Formula; Symmetry; System; Theory; Remark; Result
TaTiS; P4/nmm, tetragonal; -; HSE06+D3(BJ); -; theoretical band gap 0.0 eV
TaTi2Ge2Si4; C222, orthorhombic; -; rVV10; -; volume 15 Å³/atom
ordered InP0.6Sb0.4; R3m, rhombohedral; -; optB86b-vdW; doubtful: it includes the strain energy of another functional's geometry; energy of formation -0.1 eV/atom
AlCrMn; P4/nmm, tetragonal; -; r2SCAN meta-GGA; -; "density of states within about 0.2 eV of the Fermi level 0.784 states/eV per atom; shear modulus (Hill average) 135.8 GPa; Young's modulus (Hill average) 335.2 GPa; elastic constant C11 382.7 GPa; elastic constant C12 116.2 GPa; elastic constant C13 144.2 GPa"
FeSi-type RuGe; -; -; HISS; without LO-TO splitting; top optical phonon 316 cm-1
AuGeAs; R3m; -; HLE16; -; mean electron mass 0.06 m_e
Ir2TaHf; Pm, monoclinic; -; r2SCAN+SOC; -; volume 17 Å³/atom
wurtzite CdSe; P63mc; +1% biaxial strain in the (10-10) plane; Stillinger-Weber (force field); -; "energy relative to the unstrained cell 1.842 meV/atom; mean in-plane stress, positive in tension 1.047 GPa"
ordered InP0.4As0.4Sb0.2; R3m, rhombohedral; -; DFT (PBEsol); -; bulk modulus 56 GPa
In6Ir; P4/mmm, tetragonal; under biaxial strain of -1.5% in the (110) plane; DFT (PBEsol); without LO-TO splitting; top optical phonon 166 cm-1
ordered MgSiP1.5As0.5; C2, monoclinic; -; MS1; -; theoretical band gap 1.8 eV
RuW2Nb2C5; P3m1, trigonal; -; DFT (PBEsol); -; "density of states within about 0.2 eV of the Fermi level 0.361 states/eV per atom; shear modulus (Hill average) 187.1 GPa; Young's modulus (Hill average) 474.9 GPa; elastic constant C11 565.9 GPa; elastic constant C12 231.1 GPa; elastic constant C13 174.9 GPa"
AgLiNaSb; F-43m, cubic; -; B1WC; -; theoretical smallest direct gap 0.780 eV
Ni2W; Immm, orthorhombic; -; r2SCAN meta-GGA; -; "density 13.77 g/cm³; mean distance to the nearest neighbour 2.531 Å; lattice constant a 2.632 Å; lattice constant b 3.609 Å; lattice constant c 7.650 Å; mean distance from the W site to its 12 nearest neighbours 2.581 Å"
AuI; C2/m, monoclinic; -; rVV10; -; lowest optical phonon at the zone centre (negative if imaginary) 35.48 cm⁻¹
ordered In0.5Al0.25Ga0.25Se; I-42m, tetragonal; -; DFT (PBEsol); -; lowest optical phonon at the zone centre (negative if imaginary) 26.18 cm⁻¹
HgCu2LaSi; I4mm, tetragonal; with the lattice vectors of LaZn2HgSi; PET-OMat-S (machine-learned potential); without LO-TO splitting; top optical phonon 284 cm-1
Al4NbTi3; C2, monoclinic; -; DFT (PBEsol); -; lowest optical phonon at the zone centre (negative if imaginary) 117.5 cm⁻¹
Li2SnGeSeS3; Cm; -; r2SCAN meta-GGA; doubtful: the cell and its end members may not have kept one structure; energy of mixing from Li2SnGeS4 and Li2SnGeSe4 in the Cm structure 5.346 meV/atom
SnCu2Ba; R-3m, rhombohedral; -; WC; -; "density of states within about 0.2 eV of the Fermi level 0.397 states/eV per atom; mean Fermi velocity 6.059 10⁵ m/s"
NiSnF6; R-3; at 2.5 GPa; PBEsol+DMFT; -; "largest lasting moment of a d shell in the paramagnet 1.928 μB; largest instantaneous moment of a d shell 1.947 μB"
Os4YLa; F-43m, cubic; -; DFT (PBEsol); -; "Drude plasma energy (mean over directions) 4.189 eV; resistivity times mean free path, ρλ (mean over directions) 10.10 10⁻¹⁶ Ω m²; Poisson's ratio (Hill average) 0.471"
GaScNa2S4; I-4, tetragonal; -; MS-PBEl; -; energy of formation -1.3 eV/atom
NaSc2BiO6; R3; -; HSE06+BSE; -; "binding energy of the lowest direct exciton 0.912 eV; energy of the lowest bright exciton 3.062 eV; refractive index at 589 nm with excitons 2.228"
In3Rh2; P-3m1, trigonal; -; DFT (PBEsol); -; energy of formation -0.4 eV/atom
ZrHf2TaN4; P2/m; -; HSE06 hybrid DFT; doubtful: it includes the strain energy of another functional's geometry; energy of formation -1.6 eV/atom
Hg3CaF8; Pm-3m, cubic; -; DFT-LDA; -; "shear modulus (Hill average) 29.86 GPa; Young's modulus (Hill average) 82.59 GPa; highest zone-centre vibration of the computed cell 396.5 cm⁻¹; energy of mixing from CaF2 and HgF2 in the Fm-3m structure -4.162 meV/atom; Poisson's ratio (Hill average) 0.383; longitudinal speed of sound in a polycrystal 4.382 km/s"
ordered Cd0.5Hg0.5Se0.5Te0.5; Pm, monoclinic; uniaxial strain ε = +0.8% along [001]; Stillinger-Weber (force field); -; "energy relative to the unstrained cell 0.333 meV/atom; uniaxial stress, positive in tension 0.442 GPa"
AlTlS2; I-4m2, tetragonal; -; PET-MAD-S 1.6 (machine-learned potential); -; volume 23 Å³/atom
ordered In0.5Al0.25Ga0.25P0.5Sb0.5; Cm, monoclinic; -; DFT (PBEsol); -; "longitudinal speed of sound in a polycrystal 4.535 km/s; transverse speed of sound in a polycrystal 2.516 km/s; elastic Debye temperature 278.8 K"
WSeTe; P-3m1, trigonal; -; rVV10; -; density of states within about 0.2 eV of the Fermi level 0.432 states/eV per atom
CsAlSi; P-6m2; -; r2SCAN meta-GGA; -; mean electron mass 0.25 m_e